Calculated properties

| compound | system | method | remark | result |
|---|---|---|---|---|
| gaseous RuF4⁺ | doublet, cation of: ruthenium tetrafluoride | ωB97X-D3(BJ) | a ground state's spin is unsure | zero point energy (ZPE) 0.232 eV; lowest harmonic vibrational frequency 53 cm-1; maximum harmonic vibrational wavenumber 824 cm-1 |
| gaseous AlCpCl⁺ | singlet, cation of: chloro(cyclopentadienyl)aluminium | ωB97X-D3(BJ) | - | zero point energy (ZPE) 2.381 eV |